Simulation summary

a-SiO$_2$ (4.1 F/nm²), C atom (bonded to H, 2 C and Hf; one of 8 alike) of intact adsorbed Hf(MeCp)2Me(OMe), coverage = 0.69/nm2
functional: PBEsol ΔSCF on r2SCAN+rVV10 geometries
remark: its lab check passed, but had no case like this; one small patch, and a learned potential made the glass; the surface is metastable, as it has a lower form; partly dissociated, with a bond stretched by over 18%
C 1s core-level binding energy (CLBE, from the surface's pre-adsorption vacuum level, aligned to one measured peak): 290.44 eV